DFT results

MoP (P-6m2), C trapped at a vacancy of Mo, C next to 3 P and 1 Mo by r2SCAN+rVV10 on rescaled r2SCAN geometries (remark: not checked against measurements) -> binding energy of interstitial carbon to the vacancy excluding ZPE (positive for attraction) 1.79 eV, Eb(C–vacancy) for interstitial C (positive = bound, incl. r²SCAN ZPE) 1.76 eV